Relaxed structures from a DFT study of these cases:
- a Si vacancy with added 2 H near the interface of Si4O5N2 on Si(001)
- a Si vacancy near the interface of Si4O5N2 on Si(001)

They can include metastable forms and reference structures, such as a clean host or a free molecule. Learned potentials proposed many of the starting structures, and made any amorphous part.

A periodic cell (H8N22O54Si153, charge -1, net moment 1 μB), relaxed in r2SCAN:
237
Lattice="11.5491 0 0 0 11.5491 0 -0.5436 -0.5228 28.8671" pbc="T T T"
O 10.914 7.3 0.165
O 3.305 11.331 0.318
O 0.398 11.36 0.296
Si 10.303 11.424 0.502
Si 9.301 3.848 0.57
O 5.142 6.032 0.588
Si 4.948 11.259 0.625
Si 2.197 3.564 0.653
Si 4.57 7.545 0.651
Si 5.197 3.289 0.827
Si 9.47 7.458 1.008
Si 2.272 7.6 1.015
Si 1.848 11.361 1.118
Si 9.563 1.796 1.812
O 5.559 8.082 1.83
Si 5.469 5.246 2.035
Si 1.793 5.535 2.017
Si 9.553 9.59 1.965
Si 5.486 1.464 2.135
Si 1.84 1.835 2.23
Si 9.377 5.524 2.227
Si 5.535 9.672 2.286
Si 1.819 9.434 2.379
Si 7.584 1.732 3.265
Si 11.357 1.868 3.409
Si 7.386 5.617 3.413
Si 11.405 5.57 3.424
Si 7.615 9.665 3.393
Si 3.648 5.57 3.505
Si 11.341 9.468 3.516
Si 3.698 1.734 3.632
Si 3.689 9.577 3.74
Si 7.491 3.664 4.733
Si 7.497 7.621 4.705
Si 7.583 -0.053 4.822
Si 11.357 7.509 4.812
Si 11.365 11.461 4.786
Si 3.697 3.697 4.915
Si 11.382 3.714 4.852
Si 3.697 7.524 4.874
Si 3.641 -0.091 5.055
Si 9.417 3.718 6.147
Si 9.408 7.546 6.135
Si 5.657 -0.107 6.227
Si 9.48 -0.088 6.195
Si 1.744 3.697 6.237
Si 5.64 3.688 6.22
Si 1.735 7.547 6.19
Si 5.639 7.57 6.186
Si 1.667 -0.1 6.26
Si 9.431 5.638 7.531
Si 1.708 9.488 7.541
Si 9.451 9.494 7.508
Si 1.719 1.799 7.617
Si 5.62 1.785 7.601
Si 9.454 1.822 7.562
Si 1.744 5.641 7.581
Si 5.645 5.643 7.559
Si 5.616 9.496 7.555
Si 3.672 1.772 8.932
Si 7.542 1.784 8.938
Si 7.548 5.632 8.933
Si 3.692 5.659 8.927
Si 11.357 5.659 8.932
Si 3.649 9.514 8.878
Si 7.544 9.503 8.903
Si 11.358 9.502 8.913
Si 11.355 1.808 8.958
Si -0.176 -0.132 10.305
Si 3.638 -0.149 10.292
Si 7.533 -0.136 10.304
Si -0.174 3.724 10.298
Si 3.677 3.702 10.27
Si 7.517 3.7 10.286
Si -0.142 7.611 10.293
Si 3.651 7.621 10.271
Si 7.566 7.579 10.253
Si 5.574 -0.127 11.631
Si 5.588 3.707 11.646
Si 9.436 3.658 11.623
Si 9.48 7.619 11.632
Si 5.622 7.656 11.559
Si 1.738 -0.167 11.7
Si 9.457 -0.155 11.681
Si 1.766 3.705 11.653
Si 1.76 7.675 11.717
Si 9.482 5.627 12.852
Si 5.535 5.73 12.858
Si 1.742 1.781 13.047
Si 5.545 1.769 13.023
Si 9.439 1.761 13.049
Si 1.754 5.655 12.964
Si 5.723 9.529 13.008
Si 9.464 9.497 13.095
Si 1.907 9.566 13.183
H 4.468 9.426 13.79
Si 7.513 5.779 14.055
Si -0.21 5.449 14.26
Si 3.686 5.747 14.326
Si -0.19 1.699 14.433
Si 7.474 1.715 14.371
Si -0.112 9.434 14.376
Si 3.653 1.814 14.45
Si 7.564 9.62 14.52
Si 7.321 3.846 15.279
Si -0.125 7.379 15.534
Si 7.503 7.545 15.612
Si 3.679 -0.15 15.726
Si 3.59 3.838 15.726
H 3.672 8.824 15.671
Si -0.203 -0.245 15.815
Si -0.28 3.597 15.826
Si 7.586 -0.021 16.055
Si 3.715 7.382 16.065
Si 9.055 3.848 16.747
Si 5.617 4.411 16.795
Si 9.479 7.077 16.776
Si 1.746 0.189 17.003
Si 5.783 6.743 16.995
Si 1.629 6.817 16.99
H 1.65 1.685 17.05
Si 1.668 4.342 17.071
Si 5.501 -0.053 17.256
N 9.283 5.416 17.42
Si 9.656 -0.047 17.472
O 8.292 2.743 17.777
O 5.317 10.098 18.183
O 6.025 3.916 18.347
O 1.303 7.804 18.277
N 5.638 1.308 18.435
N 9.763 7.62 18.423
O 10.217 1.105 18.543
O 6.294 6.915 18.549
O 9.46 10.225 18.468
Si 6.887 2.563 18.599
O 1.972 3.686 18.558
Si 9.7 5.994 18.951
Si 1.829 -0.066 19.342
Si 9.379 8.926 19.424
O 11.131 5.433 19.473
Si 4.406 9.923 19.534
N 3.54 -0.122 19.632
O 3.389 8.649 19.559
Si 1.783 8.36 19.707
Si 4.531 1.294 19.79
Si 7.146 7.036 19.913
Si 10.853 1.312 20.036
N 1.03 1.473 19.96
Si 1.913 3.017 20.034
N 7.795 8.644 20.024
O 7.398 2.295 20.107
N 8.494 5.904 20.143
N 1.169 9.981 20.061
N 3.475 2.505 20.576
O 1.353 7.09 20.721
O 7.55 -0.323 20.814
Si 0.445 5.686 20.829
O 10.358 9.019 20.774
O 5.399 9.682 20.793
O 10.586 -0.009 20.926
O 10.136 2.497 20.896
O 1.322 4.278 20.985
H 6.162 6.817 20.974
Si 6.999 9.726 21.063
Si 7.038 1.165 21.234
Si -0.116 10.191 21.184
N 5.359 1.137 21.352
Si 9.016 5.628 21.744
N 10.748 5.85 22.045
H 2.89 0.511 22.103
Si 3.871 1.597 22.072
O 8.615 4.143 22.247
Si 9.243 2.658 22.262
O 7.99 1.636 22.457
O 8.107 6.681 22.58
O 7.295 9.258 22.604
O 0.527 10.373 22.679
Si 7.226 7.807 23.321
O 5.639 7.409 23.377
O 3.943 2.046 23.645
O 10.173 2.436 23.559
H 1.281 4.754 23.733
Si 10.959 6.157 23.726
O 10.795 7.745 24.073
Si 1.005 10.893 24.163
H 7.074 4.387 24.342
N 0.863 5.465 24.319
O 3.225 8.09 24.34
O 2.514 -0.069 24.379
O 9.652 5.533 24.481
O 0.059 0.559 24.642
Si 4.705 7.512 24.694
Si 3.581 1.043 24.914
Si 10.487 1.673 24.942
N 7.833 7.753 24.926
N 0.876 9.486 25.128
N 7.108 4.958 25.175
Si 8.384 6.091 25.325
Si 10.903 8.757 25.342
O 4.916 0.277 25.421
O 4.595 6.03 25.387
O 9.788 9.92 25.432
Si 2.195 8.507 25.546
O 9.208 0.929 25.605
N 5.376 8.626 25.821
O 10.996 2.797 25.977
Si 1.351 5.555 25.972
Si 7.057 8.837 26.036
N 7.272 10.559 26.023
O 3.032 1.955 26.135
Si 5.733 5.149 26.174
O 1.814 7.083 26.226
Si 8.9 11.022 26.243
O 2.478 4.474 26.399
Si 5.932 -0.074 26.654
O 10.88 7.92 26.721
O 2.958 9.391 26.652
N 5.098 3.676 26.796
Si 3.404 3.29 27.016
N 0.005 5.263 27.012
N 8.867 6.164 26.951
Si 4.452 9.111 27.172
O 6.492 1.304 27.302
Si -0.395 3.623 27.349
O 6.293 6.04 27.424
Si 10.457 6.518 27.429
O 7.45 8.39 27.555
O 9.225 11.016 27.836
Si 6.08 2.758 27.931
N 5.1 10.547 27.881
Si 7.624 6.805 27.956
O 0.724 2.836 28.197
O 4.371 7.894 28.215
O 9.89 3.607 28.323
O 7.435 3.452 28.475
H 1.208 7.324 28.528
N 3.192 2.991 28.729

A periodic cell (H8N22O54Si153, charge +1, net moment 1 μB), relaxed in r2SCAN:
237
Lattice="11.5491 0 0 0 11.5491 0 -0.5436 -0.5228 28.8671" pbc="T T T"
O 10.91 7.297 0.169
O 3.302 11.331 0.319
O 0.393 11.354 0.295
Si 10.299 11.422 0.488
Si 2.196 3.56 0.648
Si 9.295 3.849 0.565
O 5.143 6.026 0.587
Si 4.568 7.538 0.646
Si 4.945 11.255 0.614
Si 5.199 3.285 0.821
Si 9.462 7.452 1
Si 2.267 7.594 1.001
Si 1.844 11.355 1.11
Si 9.556 1.792 1.8
O 5.54 8.071 1.844
Si 9.546 9.586 1.949
Si 5.466 5.239 2.029
Si 1.786 5.532 2.009
Si 5.482 1.457 2.128
Si 1.833 1.83 2.225
Si 9.37 5.521 2.224
Si 5.527 9.666 2.277
Si 1.813 9.426 2.368
Si 7.578 1.723 3.248
Si 11.346 1.863 3.397
Si 7.381 5.614 3.406
Si 11.396 5.566 3.413
Si 7.61 9.66 3.375
Si 3.64 5.565 3.493
Si 11.332 9.463 3.499
Si 3.692 1.727 3.619
Si 3.681 9.573 3.73
Si 7.484 3.654 4.712
Si 7.488 7.619 4.689
Si 7.574 -0.06 4.804
Si 11.371 3.709 4.842
Si 11.347 7.506 4.795
Si 11.354 11.455 4.77
Si 3.689 3.691 4.899
Si 3.689 7.519 4.86
Si 3.632 11.453 5.043
Si 9.4 3.708 6.131
Si 9.397 7.541 6.117
Si 1.655 -0.104 6.242
Si 9.466 -0.096 6.178
Si 1.736 3.688 6.218
Si 5.635 3.678 6.196
Si 1.725 7.54 6.17
Si 5.632 7.562 6.168
Si 5.651 11.435 6.208
Si 9.441 1.808 7.547
Si 5.64 5.63 7.53
Si 9.406 5.633 7.509
Si 1.695 9.482 7.516
Si 5.609 9.488 7.532
Si 9.434 9.487 7.492
Si 1.71 1.792 7.598
Si 5.615 1.777 7.577
Si 1.735 5.633 7.558
Si 3.638 9.505 8.844
Si 3.669 1.775 8.902
Si 7.526 1.786 8.924
Si 11.345 1.804 8.936
Si 3.69 5.633 8.892
Si 7.526 5.629 8.923
Si 11.335 5.623 8.892
Si 7.526 9.499 8.897
Si 11.345 9.494 8.889
Si 3.645 -0.155 10.245
Si 3.647 7.603 10.215
Si 11.34 7.579 10.23
Si 7.535 -0.143 10.293
Si 11.344 -0.141 10.28
Si -0.186 3.71 10.286
Si 3.676 3.691 10.255
Si 7.516 3.699 10.27
Si 7.541 7.583 10.251
Si 1.75 -0.112 11.646
Si 5.545 -0.084 11.627
Si 1.762 3.677 11.627
Si 5.592 3.716 11.621
Si 9.43 3.651 11.613
Si 1.726 7.521 11.6
Si 5.566 7.64 11.577
Si 9.453 7.592 11.626
Si 9.447 -0.146 11.684
Si 9.473 5.609 12.855
Si 5.531 5.711 12.871
Si 1.584 9.469 12.873
Si 5.844 9.561 12.908
Si 5.563 1.806 13.025
Si 1.743 5.595 12.974
Si 1.737 1.784 13.062
Si 9.439 1.768 13.053
Si 9.432 9.486 13.057
Si 7.51 5.776 14.06
Si -0.222 5.426 14.262
Si 3.679 5.727 14.324
Si -0.192 1.705 14.439
Si 7.483 1.731 14.382
Si 3.666 1.91 14.433
Si -0.153 9.402 14.431
Si 7.534 9.625 14.568
H 3.914 10.453 14.945
Si 7.325 3.855 15.303
H 3.643 8.745 15.536
Si -0.122 7.339 15.552
Si 7.506 7.534 15.619
Si -0.173 -0.237 15.809
Si -0.276 3.594 15.848
Si 3.593 3.867 15.758
Si 3.769 0.073 15.856
Si 3.708 7.355 16.045
Si 7.627 0.008 16.073
Si 9.063 3.854 16.769
Si 5.629 4.425 16.825
Si 9.479 7.081 16.796
Si 1.751 0.156 17.043
Si 1.633 6.818 17.016
Si 5.787 6.76 17.01
H 1.682 1.654 17.059
Si 1.667 4.344 17.101
Si 5.593 -0.013 17.344
N 9.291 5.424 17.426
Si 9.698 -0.048 17.49
O 8.308 2.753 17.801
O 5.353 10.113 18.191
O 1.319 7.831 18.275
O 6.045 3.941 18.371
N 9.772 7.628 18.427
O 10.261 1.112 18.533
N 5.674 1.341 18.477
O 9.474 10.224 18.463
Si 6.916 2.597 18.649
O 1.985 3.663 18.563
O 6.296 6.948 18.553
Si 9.71 6 18.967
Si 1.853 -0.067 19.391
Si 9.391 8.93 19.439
O 11.148 5.444 19.47
O 3.41 8.66 19.542
Si 4.43 9.929 19.546
N 3.57 -0.109 19.625
Si 1.804 8.365 19.72
Si 4.551 1.311 19.83
Si 7.153 7.049 19.928
Si 10.872 1.313 20.049
N 1.052 1.466 19.974
N 7.806 8.657 20.029
O 7.42 2.323 20.15
Si 1.929 3.018 20.057
N 8.499 5.911 20.144
N 1.194 9.983 20.086
N 3.491 2.514 20.597
O 1.374 7.088 20.713
O 7.559 -0.308 20.815
Si 0.454 5.691 20.839
O 10.381 9.015 20.773
O 5.416 9.691 20.802
O 10.592 -0.02 20.91
O 10.152 2.496 20.897
O 1.329 4.28 20.984
H 6.157 6.826 20.974
Si 7.017 9.738 21.081
Si -0.104 10.191 21.204
Si 7.06 1.176 21.267
N 5.378 1.152 21.379
Si 9.023 5.634 21.754
N 10.756 5.859 22.044
H 2.916 0.512 22.11
Si 3.887 1.608 22.106
O 8.628 4.145 22.24
Si 9.267 2.665 22.275
O 8.02 1.633 22.482
O 8.106 6.693 22.568
O 7.313 9.267 22.614
O 0.529 10.386 22.69
Si 7.23 7.812 23.329
O 5.643 7.423 23.372
O 10.207 2.448 23.559
O 3.944 2.057 23.67
Si 10.966 6.159 23.733
H 1.232 4.695 23.766
O 10.806 7.745 24.078
Si 1.01 10.897 24.183
H 7.078 4.375 24.344
N 0.866 5.46 24.319
O 3.227 8.095 24.339
O 2.521 -0.068 24.381
O 9.648 5.533 24.466
O 0.067 0.564 24.658
Si 4.706 7.513 24.69
Si 3.581 1.041 24.933
Si 10.493 1.678 24.949
N 7.838 7.749 24.929
N 0.879 9.488 25.136
N 7.109 4.953 25.172
Si 8.385 6.084 25.325
Si 10.906 8.759 25.348
O 4.919 0.277 25.427
O 4.596 6.029 25.377
O 9.79 9.922 25.424
Si 2.199 8.507 25.547
O 9.205 0.932 25.59
N 5.38 8.622 25.822
O 10.989 2.804 25.983
Si 1.353 5.555 25.974
Si 7.061 8.835 26.038
N 7.274 10.557 26.021
O 3.026 1.948 26.152
Si 5.73 5.147 26.167
O 1.811 7.083 26.222
Si 8.901 11.025 26.231
O 2.478 4.473 26.403
Si 5.938 -0.076 26.655
O 10.875 7.923 26.727
O 2.961 9.386 26.658
N 5.096 3.673 26.794
Si 3.403 3.29 27.018
N 0.008 5.265 27.019
N 8.869 6.156 26.951
Si 4.456 9.107 27.17
O 6.498 1.301 27.307
Si -0.395 3.627 27.354
O 6.289 6.037 27.419
Si 10.457 6.518 27.43
O 7.453 8.386 27.558
O 9.227 11.024 27.825
Si 6.083 2.757 27.922
Si 7.621 6.799 27.947
N 5.103 10.544 27.881
O 0.725 2.831 28.195
O 4.38 7.897 28.223
O 9.9 3.61 28.341
O 7.434 3.457 28.47
H 1.2 7.324 28.517
N 3.192 2.991 28.735

A periodic cell (H8N22O54Si153, charge +2), relaxed in r2SCAN:
237
Lattice="11.5491 0 0 0 11.5491 0 -0.5436 -0.5228 28.8671" pbc="T T T"
O 10.909 7.296 0.168
O 3.302 11.336 0.334
O 0.391 11.358 0.309
Si 10.295 11.424 0.482
Si 2.195 3.558 0.641
Si 9.291 3.851 0.558
O 5.145 6.026 0.592
Si 4.57 7.538 0.646
Si 4.947 11.257 0.61
Si 5.198 3.281 0.812
Si 9.46 7.45 0.991
Si 2.266 7.591 0.997
Si 1.842 11.356 1.114
Si 9.551 1.795 1.802
O 5.539 8.072 1.848
Si 9.54 9.584 1.948
Si 5.467 5.234 2.028
Si 1.786 5.528 2.013
Si 5.486 1.46 2.132
Si 1.83 1.835 2.234
Si 9.368 5.521 2.222
Si 5.524 9.666 2.282
Si 1.81 9.418 2.37
Si 7.582 1.724 3.253
Si 11.341 1.863 3.397
Si 7.383 5.613 3.408
Si 11.392 5.564 3.411
Si 7.609 9.662 3.378
Si 3.639 5.561 3.494
Si 11.325 9.467 3.496
Si 3.694 1.724 3.619
Si 3.674 9.572 3.731
Si 7.488 3.656 4.722
Si 7.488 7.619 4.69
Si 7.575 -0.059 4.809
Si 11.35 7.505 4.795
Si 11.353 11.454 4.774
Si 3.69 3.688 4.904
Si 11.368 3.71 4.85
Si 3.692 7.514 4.86
Si 3.633 11.45 5.045
Si 9.404 3.708 6.146
Si 9.396 7.545 6.116
Si 1.654 -0.103 6.241
Si 9.466 -0.095 6.184
Si 1.734 3.687 6.22
Si 5.638 3.676 6.199
Si 1.726 7.541 6.167
Si 5.632 7.562 6.168
Si 5.652 11.434 6.209
Si 5.638 5.632 7.531
Si 9.41 5.644 7.519
Si 1.699 9.481 7.512
Si 5.61 9.488 7.531
Si 9.435 9.487 7.498
Si 1.713 1.789 7.6
Si 5.614 1.774 7.579
Si 9.443 1.799 7.564
Si 1.739 5.635 7.557
Si 3.64 9.505 8.839
Si 3.67 1.778 8.902
Si 7.522 1.786 8.931
Si 11.355 1.807 8.943
Si 3.691 5.633 8.892
Si 7.52 5.631 8.925
Si 11.343 5.622 8.893
Si 7.521 9.5 8.9
Si 11.352 9.494 8.887
Si 3.651 -0.157 10.24
Si 3.651 7.607 10.21
Si 11.341 7.584 10.233
Si 7.532 -0.146 10.299
Si 11.345 -0.149 10.285
Si -0.184 3.711 10.289
Si 3.678 3.693 10.256
Si 7.516 3.701 10.269
Si 7.537 7.588 10.256
Si 1.768 -0.096 11.65
Si 5.539 -0.08 11.634
Si 1.763 3.681 11.626
Si 5.592 3.719 11.62
Si 9.429 3.653 11.611
Si 1.738 7.509 11.598
Si 5.557 7.643 11.585
Si 9.452 7.591 11.624
Si 9.447 -0.144 11.685
Si 1.481 9.472 12.82
Si 9.471 5.608 12.854
Si 5.531 5.711 12.872
Si 5.862 9.565 12.908
Si 5.565 1.814 13.027
Si 1.742 5.59 12.981
Si 9.428 9.485 13.049
Si 1.736 1.796 13.069
Si 9.439 1.772 13.052
Si 7.51 5.781 14.058
Si -0.226 5.425 14.262
Si 3.678 5.723 14.324
Si -0.195 1.709 14.438
Si 7.484 1.732 14.382
Si 3.669 1.91 14.435
Si -0.169 9.402 14.447
Si 7.54 9.628 14.568
H 3.91 10.452 14.915
Si 7.323 3.859 15.299
H 3.63 8.741 15.508
Si -0.125 7.332 15.555
Si 7.504 7.536 15.617
Si -0.173 -0.227 15.81
Si 3.766 0.063 15.843
Si -0.278 3.595 15.85
Si 3.592 3.867 15.76
Si 3.703 7.359 16.037
Si 7.627 0.012 16.073
Si 9.059 3.854 16.769
Si 5.629 4.428 16.824
Si 9.474 7.081 16.8
Si 1.754 0.151 17.042
H 1.689 1.65 17.049
Si 1.632 6.82 17.018
Si 5.784 6.765 17.009
Si 1.667 4.345 17.104
Si 5.59 -0.017 17.342
N 9.288 5.423 17.424
Si 9.695 -0.047 17.494
O 8.303 2.748 17.79
O 5.349 10.11 18.184
O 1.318 7.835 18.271
O 6.046 3.94 18.364
N 9.77 7.627 18.425
O 10.259 1.113 18.53
N 5.668 1.341 18.467
O 6.297 6.951 18.547
O 9.472 10.22 18.456
Si 6.913 2.593 18.645
O 1.984 3.66 18.56
Si 9.708 5.999 18.969
Si 1.852 -0.068 19.395
Si 9.388 8.93 19.439
O 11.147 5.444 19.465
O 3.408 8.659 19.535
Si 4.428 9.927 19.544
N 3.57 -0.11 19.618
Si 1.803 8.365 19.72
Si 4.548 1.31 19.828
Si 7.15 7.048 19.929
Si 10.871 1.313 20.05
N 1.05 1.465 19.969
N 7.803 8.656 20.027
O 7.42 2.318 20.142
Si 1.928 3.017 20.057
N 8.495 5.909 20.142
N 1.193 9.983 20.085
N 3.49 2.512 20.594
O 1.372 7.087 20.707
O 7.559 -0.309 20.809
Si 0.451 5.69 20.837
O 10.38 9.014 20.77
O 5.415 9.69 20.797
O 10.589 -0.021 20.905
O 10.151 2.497 20.893
O 1.327 4.279 20.98
H 6.149 6.825 20.97
Si 7.016 9.738 21.08
Si -0.107 10.19 21.204
Si 7.06 1.174 21.265
N 5.378 1.151 21.374
Si 9.02 5.633 21.754
N 10.754 5.858 22.041
H 2.917 0.509 22.106
Si 3.888 1.606 22.104
O 8.625 4.144 22.238
Si 9.265 2.665 22.273
O 8.02 1.633 22.478
O 8.103 6.694 22.564
O 7.312 9.268 22.612
O 0.526 10.385 22.689
Si 7.228 7.812 23.327
O 5.641 7.424 23.371
O 10.208 2.448 23.555
O 3.946 2.054 23.668
Si 10.965 6.16 23.73
H 1.236 4.699 23.764
O 10.805 7.745 24.077
Si 1.008 10.896 24.182
H 7.072 4.376 24.34
N 0.866 5.461 24.318
O 3.224 8.098 24.34
O 2.52 -0.07 24.379
O 9.647 5.532 24.464
O 0.066 0.563 24.658
Si 4.703 7.514 24.687
Si 3.579 1.039 24.929
Si 10.492 1.678 24.944
N 7.837 7.748 24.928
N 0.877 9.488 25.137
N 7.106 4.952 25.17
Si 8.383 6.083 25.32
Si 10.904 8.759 25.346
O 4.917 0.275 25.428
O 4.593 6.03 25.376
O 9.788 9.921 25.424
Si 2.196 8.507 25.548
O 9.203 0.934 25.588
N 5.378 8.621 25.822
O 10.987 2.802 25.982
Si 1.351 5.556 25.971
Si 7.06 8.834 26.036
N 7.273 10.556 26.023
O 3.024 1.946 26.15
Si 5.728 5.148 26.162
O 1.81 7.083 26.226
Si 8.9 11.026 26.225
O 2.475 4.473 26.405
Si 5.939 -0.076 26.651
O 10.872 7.924 26.728
O 2.957 9.384 26.664
N 5.094 3.673 26.791
N 8.866 6.152 26.949
Si 3.401 3.288 27.01
N 0.007 5.265 27.019
Si 4.455 9.106 27.168
O 6.5 1.299 27.307
Si -0.397 3.627 27.349
O 6.284 6.035 27.419
Si 10.455 6.517 27.426
O 7.451 8.386 27.558
O 9.229 11.028 27.823
Si 6.082 2.756 27.913
Si 7.617 6.797 27.94
N 5.101 10.545 27.882
O 0.719 2.83 28.197
O 4.382 7.903 28.231
O 9.898 3.608 28.34
O 7.428 3.458 28.472
H 1.197 7.322 28.515
N 3.19 2.987 28.733

A periodic cell (H8N22O54Si153, net moment 2 μB), relaxed in r2SCAN:
237
Lattice="11.5491 0 0 0 11.5491 0 -0.5436 -0.5228 28.8671" pbc="T T T"
O 10.91 7.298 0.166
O 3.301 11.329 0.315
O 0.393 11.355 0.293
Si 10.299 11.422 0.493
Si 9.296 3.847 0.568
O 5.142 6.027 0.586
Si 4.567 7.539 0.647
Si 4.943 11.255 0.62
Si 2.195 3.561 0.652
Si 5.197 3.286 0.826
Si 9.464 7.453 1.004
Si 2.267 7.594 1.008
Si 1.843 11.356 1.113
Si 9.556 1.792 1.804
O 5.547 8.075 1.836
Si 5.466 5.242 2.032
Si 1.787 5.532 2.014
Si 9.546 9.586 1.955
Si 5.481 1.457 2.13
Si 1.834 1.83 2.227
Si 9.371 5.521 2.226
Si 5.527 9.667 2.281
Si 1.813 9.428 2.372
Si 7.578 1.723 3.254
Si 11.348 1.862 3.403
Si 7.382 5.613 3.41
Si 11.398 5.566 3.419
Si 7.609 9.659 3.382
Si 3.642 5.565 3.498
Si 11.333 9.462 3.506
Si 3.692 1.727 3.625
Si 3.682 9.572 3.734
Si 7.485 3.654 4.718
Si 7.489 7.618 4.697
Si 7.575 -0.06 4.812
Si 11.372 3.708 4.846
Si 11.348 7.505 4.804
Si 11.356 11.454 4.777
Si 3.69 3.69 4.906
Si 3.69 7.518 4.867
Si 3.633 11.452 5.048
Si 9.403 3.708 6.138
Si 9.398 7.542 6.127
Si 1.658 -0.107 6.249
Si 9.468 -0.098 6.186
Si 1.736 3.688 6.226
Si 5.636 3.678 6.204
Si 1.726 7.54 6.179
Si 5.632 7.562 6.177
Si 5.651 11.433 6.216
Si 5.642 5.63 7.541
Si 9.406 5.631 7.516
Si 1.698 9.48 7.528
Si 5.61 9.488 7.545
Si 9.434 9.487 7.505
Si 1.712 1.79 7.606
Si 5.618 1.776 7.585
Si 9.443 1.81 7.551
Si 1.734 5.632 7.566
Si 3.671 1.768 8.911
Si 7.533 1.778 8.93
Si 11.345 1.798 8.943
Si 3.69 5.637 8.902
Si 7.53 5.635 8.932
Si 11.334 5.629 8.9
Si 3.639 9.503 8.861
Si 7.527 9.499 8.908
Si 11.347 9.493 8.899
Si 3.651 7.599 10.236
Si 11.346 7.579 10.246
Si 3.651 -0.155 10.266
Si 7.522 -0.14 10.306
Si 11.352 -0.141 10.292
Si -0.187 3.709 10.288
Si 3.678 3.689 10.257
Si 7.516 3.697 10.271
Si 7.526 7.583 10.268
Si 5.557 -0.121 11.641
Si 1.761 3.675 11.631
Si 5.593 3.711 11.626
Si 9.429 3.651 11.617
Si 1.723 7.543 11.612
Si 9.45 7.606 11.63
Si 5.572 7.665 11.593
Si 9.445 -0.158 11.684
Si 1.749 -0.136 11.655
Si 9.469 5.616 12.852
Si 5.529 5.718 12.858
Si 1.677 9.467 12.941
Si 5.561 1.788 13.013
Si 9.438 1.76 13.05
Si 1.742 5.602 12.966
Si 5.691 9.551 13.015
Si 1.738 1.773 13.055
Si 9.432 9.489 13.086
Si 7.505 5.778 14.059
Si -0.223 5.431 14.258
Si 3.68 5.727 14.315
Si -0.192 1.7 14.436
Si 7.479 1.726 14.379
Si 3.668 1.905 14.426
Si -0.153 9.403 14.396
Si 7.533 9.625 14.525
H 3.933 10.446 14.937
Si 7.325 3.852 15.296
Si -0.124 7.351 15.542
H 3.634 8.747 15.534
Si 7.505 7.549 15.611
Si 3.594 3.865 15.75
Si -0.175 -0.252 15.801
Si -0.277 3.593 15.839
Si 3.769 0.066 15.851
Si 3.707 7.355 16.037
Si 7.627 -0.01 16.06
Si 9.063 3.854 16.762
Si 5.629 4.427 16.816
Si 9.477 7.082 16.782
Si 1.749 0.157 17.029
Si 1.631 6.817 17.002
Si 5.789 6.762 16.996
H 1.685 1.655 17.062
Si 1.667 4.345 17.089
Si 5.598 -0.015 17.332
N 9.29 5.424 17.422
Si 9.693 -0.05 17.476
O 8.311 2.759 17.806
O 5.354 10.116 18.194
O 1.32 7.824 18.273
O 6.041 3.942 18.367
N 9.77 7.629 18.422
O 10.256 1.109 18.53
N 5.675 1.34 18.475
O 6.292 6.948 18.548
O 9.476 10.229 18.466
Si 6.914 2.599 18.642
O 1.982 3.67 18.561
Si 9.708 6.002 18.957
Si 1.85 -0.065 19.375
Si 9.39 8.931 19.43
O 11.143 5.444 19.47
O 3.408 8.662 19.545
Si 4.428 9.932 19.542
N 3.566 -0.108 19.627
Si 1.802 8.365 19.711
Si 4.549 1.311 19.822
Si 7.151 7.051 19.917
Si 10.87 1.312 20.04
N 1.048 1.469 19.97
Si 1.925 3.019 20.049
N 7.805 8.658 20.026
O 7.414 2.328 20.148
N 8.498 5.914 20.14
N 1.191 9.984 20.078
N 3.488 2.514 20.593
O 1.371 7.091 20.713
O 7.557 -0.306 20.816
Si 0.452 5.692 20.834
O 10.377 9.016 20.771
O 5.413 9.692 20.802
O 10.594 -0.016 20.913
O 10.15 2.495 20.894
O 1.327 4.281 20.984
H 6.161 6.829 20.971
Si 7.015 9.738 21.074
Si -0.105 10.191 21.195
Si 7.055 1.179 21.261
N 5.374 1.151 21.377
Si 9.021 5.635 21.746
N 10.754 5.859 22.043
H 2.909 0.513 22.108
Si 3.882 1.607 22.097
O 8.628 4.146 22.238
Si 9.263 2.664 22.268
O 8.015 1.636 22.479
O 8.106 6.689 22.571
O 7.311 9.266 22.61
O 0.529 10.382 22.686
Si 7.23 7.812 23.325
O 5.642 7.421 23.372
O 10.201 2.447 23.558
O 3.941 2.056 23.665
Si 10.963 6.16 23.729
H 1.245 4.712 23.755
O 10.802 7.746 24.075
Si 1.008 10.896 24.175
H 7.076 4.381 24.341
N 0.865 5.463 24.318
O 3.226 8.093 24.338
O 2.518 -0.067 24.381
O 9.649 5.534 24.47
O 0.064 0.562 24.651
Si 4.706 7.513 24.69
Si 3.579 1.043 24.929
Si 10.491 1.677 24.945
N 7.837 7.751 24.927
N 0.878 9.487 25.133
N 7.108 4.955 25.172
Si 8.384 6.087 25.324
Si 10.904 8.759 25.345
O 4.917 0.277 25.425
O 4.597 6.03 25.377
O 9.789 9.922 25.426
Si 2.197 8.507 25.546
O 9.205 0.931 25.591
N 5.378 8.623 25.821
O 10.992 2.8 25.982
Si 1.351 5.554 25.972
Si 7.059 8.836 26.037
N 7.272 10.558 26.021
O 3.026 1.951 26.148
Si 5.731 5.147 26.169
O 1.811 7.083 26.221
Si 8.899 11.025 26.235
O 2.477 4.474 26.4
Si 5.934 -0.076 26.656
O 10.876 7.922 26.724
O 2.96 9.388 26.654
N 5.096 3.674 26.794
N 8.867 6.159 26.95
Si 3.402 3.291 27.019
N 0.006 5.265 27.016
Si 4.454 9.107 27.172
O 6.494 1.302 27.305
Si -0.395 3.625 27.354
O 6.29 6.038 27.418
Si 10.456 6.518 27.43
O 7.451 8.387 27.556
O 9.226 11.023 27.827
Si 6.08 2.757 27.928
N 5.101 10.543 27.881
Si 7.622 6.801 27.951
O 0.726 2.834 28.195
O 4.373 7.892 28.217
O 9.895 3.607 28.334
O 7.434 3.454 28.471
H 1.203 7.321 28.521
N 3.191 2.992 28.734
